## Mg4ZnO5 (I4/m)
SevenNet-l3i5 (machine-learned potential) results
volume: 9.8 Å^3/atom

## Sc2ZnIn (P4/mmm)
DFT (LDA) results
formation enthalpy: -0.48 eV/atom

## Cu3Rh2Pt (P3m1), on the lattice of Ru3Rh2Pt
mBEEF results
average DOS within approximately ±0.2 eV of the Fermi level: 0.878 states/eV per atom
near-EF spin polarization: -16.24 %
max. atomic spin moment ms: 0.528 Bohr magnetons

## MgHg2Zn3S6 (P3m1), at 1.5 GPa
DFT-PBEsol results
remark: without LO-TO splitting
ω_max(Γ): 392 cm^-1

## Rb2TlAsO4 (Imm2)
DFT-PBEsol results
volume: 20.1 Å^3/atom

## Cs6OTe2 (P-3m1)
MACE-MPA-0 (machine-learned potential) results
formation enthalpy: -1.06 eV/atom

## HfPtS2Se2 (C2/m)
DFT (r2SCAN) results
remark: doubtful: it includes the strain energy of another functional's geometry
formation enthalpy: -0.95 eV/atom

## GaAl3N4 (C2/m), -2% biaxial strain in the (001) plane
PET-OMat-S (machine-learned potential) results
strain energy per atom: 11.77 meV atom⁻¹
direction-averaged in-plane stress σip (positive for tension): -11.12 GPa